DFT results

amorphous SiBCN with 8 at.% H (Si₂₈B₂₄N₅₄C₈H₁₀ model), reaction B-N + NH3 → B-NH2 + H-N of one molecule with one B-N bond, at one 1.45 Å bond picked as typical, with the attacked B bonded to 2 N and 1 C, and the leaving N to 1 B and 2 Si at angles of 104° and 116° to the bond, with the molecule beside it, before it reacts
functional: r2SCAN+rVV10
remark: the glass is a bond-switching model; other bonds change too
B–N distance (attacked atom to leaving atom): 1.45 Å
B–N_mol distance at the attacked B: 4.13 Å
r(N_mol···H_transferred): 1.03 Å
internuclear distance r from the migrating H to the leaving-group N: 4.81 Å